Computed values

formula; space group; case; functional; remark; result; expt.
γ-CuBr; -; -; PBE; -; "lattice parameter a 5.724 angstrom; calculated density 5.081 g/cm³; mean nearest-neighbour (NN) spacing 2.478 angstrom; minimum distance from Cu to its nearest neighbors 2.478 angstrom; maximum distance from Cu to its first-shell neighbors 2.478 angstrom"; a = 5.69 Å (zinc blende, 300 K, X-ray diffraction), density = 5 g/cm³
R8 Ge; -; +1.6% biaxial strain in the (0001) plane; PBE; doubtful: the average over energy may be far from the value at the Fermi level itself, and can even change the other way; electronic DOS in a window of about ±0.2 eV centered on the Fermi energy 0.143 states/eV per atom; -
ErSmFe17C2; Cm, No. 8; -; PBE; -; average volume per atom 12.6 Å3/atom; -
PbSi3CGe3; R3m; at 1.5 GPa; MACE-MPA-0 (machine-learned potential); doubtful: it relaxed to a cell whose proportions differ from the given one's by over 8%; average volume per atom 19.8 Å3/atom; -